First-principles data

| Crystal | System | Functional | Remark | Result |
|---|---|---|---|---|
| methylated amorphous SiO2 as a model for SiOCH, with 2.8 Si–CH3 nm⁻² and 1.4 OH nm⁻² | reaction O-H* + Ru(EtCp)2 → O-Ru(EtCp)* + EtCpH (Ru(EtCp)2 = bis(ethylcyclopentadienyl)ruthenium) at a full inhibitor layer of butanoic acid (bound by nPrCOOH + OH* → C4H7O2* + H2O; 0.7 per nm²), surface cell area 1.45 nm², p = 10 Pa | transition-state theory on rev-vdW-DF2//r2SCAN+rVV10 | not checked against measurements; one patch of a glass that a learned potential made; the slab may have a lower form; with estimated vibrations | log10 of the net rate per site in s⁻¹ at 150 °C, ignoring competing reactions -25.2; log10 of the net rate per site in s⁻¹ at 250 °C, ignoring competing reactions -19.6; log10 of the net rate per site in s⁻¹ at 350 °C, ignoring competing reactions -15.9 |
| Cu2O(100) with 5.6 bridging OH per nm² (a model of copper's native oxide) | reaction O-H* + Hf(NMe2)4 → O-Hf(NMe2)3* + HNMe2 (Hf(NMe2)4 = tetrakis(dimethylamido)hafnium) at a full inhibitor layer of ethanol (bound by EtOH + OH* → C2H5O* + H2O; 5.6 per nm²), less one molecule per cell,, 1.43 nm² cell, gas at 10 Pa | transition-state theory on r2SCAN+rVV10 | not checked against measurements; with estimated vibrations | log10 of the net rate per site in s⁻¹ at 150 °C, ignoring competing reactions -10.4; log10 of the net rate per site in s⁻¹ at 250 °C, ignoring competing reactions -9.7; log10 of the net rate per site in s⁻¹ at 350 °C, ignoring competing reactions -9.1 |
| a-Si3N4 with 4.3 NH2/nm² and 4.3 NH/nm² | reaction [C5H9O2]* + MoO2Cl2 → Cl* + [C5H9O2]MoO2Cl at a full inhibitor layer of pivalic acid (bound by tBuCOOH + NH2* → C5H9O2* + NH3; 3.4 per nm²), less one molecule per cell,, surface cell area 1.16 nm², p = 10 Pa | transition-state theory on r2SCAN+rVV10 | not checked against measurements; from a constrained structure, not a true saddle; its edge-sharing tetrahedra may be unusually reactive; one patch of a glass that a learned potential made; the slab has a lower form; with estimated vibrations | log10 of the net rate per site in s⁻¹ at 250 °C, ignoring competing reactions -6.1; log10 of the net rate per site in s⁻¹ at 400 °C, ignoring competing reactions -5.2; log10 of the net rate per site in s⁻¹ at 550 °C, ignoring competing reactions -4.5 |
| bare W(110) | reaction SiH2I2 → SiH2I* + I* at a full inhibitor layer of (dimethylamino)trimethylsilane (bound by SiMe3(NMe2) → SiC5H14N* + ½ H2; 2.0 per nm²), 1.48 nm² cell, gas at 10 Pa | transition-state theory on optB88-vdW//r2SCAN+rVV10 | not checked against measurements; from a constrained structure, not a true saddle; other bonds change too; the inhibitors move aside, over an unknown barrier; the top may be a constrained point on the way into the layer; with estimated vibrations | log10 of the net rate per site in s⁻¹ at 250 °C, ignoring competing reactions -4.1; log10 of the net rate per site in s⁻¹ at 400 °C, ignoring competing reactions -3.4; log10 of the net rate per site in s⁻¹ at 550 °C, ignoring competing reactions -2.9 |
| pristine TiN(100) | reaction MoOF4 → MoOF3* + F* at a full inhibitor layer of bis(dimethylamino)dimethylsilane (bound by SiMe2(NMe2)2 → SiC4H12N* + C2H6N*; 1.1 per nm²), surface cell area 1.78 nm², p = 10 Pa | transition-state theory on r2SCAN+rVV10 | not checked against measurements; its electronic state is in doubt; the product can fall back, so it assumes a further step that takes 1 s; with estimated vibrations | log10 of the net rate per site in s⁻¹ at 250 °C, ignoring competing reactions -1.8; log10 of the net rate per site in s⁻¹ at 400 °C, ignoring competing reactions -1.3; log10 of the net rate per site in s⁻¹ at 550 °C, ignoring competing reactions -1.0 |
| Cu (111), bare | reaction [C4H9S]* + Ru(tmm)(CO)3 → [C4H9S]Ru(tmm)(CO)2* + CO (Ru(tmm)(CO)3 = tricarbonyl(trimethylenemethane)ruthenium) at a full inhibitor layer of butanethiol (bound by BuSH → C4H9S* + ½ H2; 6.1 per nm²), less one molecule per cell,, surface cell area 1.48 nm², p = 10 Pa | transition-state theory on r2SCAN+rVV10 | not checked against measurements; a higher saddle may lie on the way; from a constrained structure, not a true saddle; with estimated vibrations | log10 of the net rate per site in s⁻¹ at 150 °C, ignoring competing reactions -28.7; log10 of the net rate per site in s⁻¹ at 250 °C, ignoring competing reactions -23.3; log10 of the net rate per site in s⁻¹ at 350 °C, ignoring competing reactions -19.7 |
| amorphous HfO2 surface with an OH density of 6.7 nm⁻² | reaction O-H* + HfCl4 → O-HfCl3* + HCl at a full inhibitor layer of hexanethiol (bound by HexSH + OH* → C6H13S* + H2O; 4.2 per nm²), surface cell area 1.19 nm², p = 10 Pa | transition-state theory on HSE06-D3(BJ)//r2SCAN+rVV10 | not checked against measurements; from a constrained structure, not a true saddle; one patch of a glass that a learned potential made; the separated products may be too high; the true top may be higher; with estimated vibrations | log10 of the net rate per site in s⁻¹ at 150 °C, ignoring competing reactions -1.7; log10 of the net rate per site in s⁻¹ at 250 °C, ignoring competing reactions -1.5; log10 of the net rate per site in s⁻¹ at 350 °C, ignoring competing reactions -1.5 |
| Mo (110), bare | reaction [C2H5O]* + Mo(PhEt)2 → [C2H5O]Mo(PhEt)* + PhEt (Mo(PhEt)2 = bis(ethylbenzene)molybdenum) at a full inhibitor layer of ethanol (bound by EtOH → C2H5O* + ½ H2; 5.9 per nm²), surface cell area 1.54 nm², p = 10 Pa | transition-state theory on optB88-vdW//r2SCAN+rVV10 | not checked against measurements; from a constrained structure, not a true saddle; the final products' energy is unknown; with estimated vibrations | log10 of the net rate per site in s⁻¹ at 150 °C, ignoring competing reactions -40.9; log10 of the net rate per site in s⁻¹ at 250 °C, ignoring competing reactions -33.5; log10 of the net rate per site in s⁻¹ at 350 °C, ignoring competing reactions -28.4 |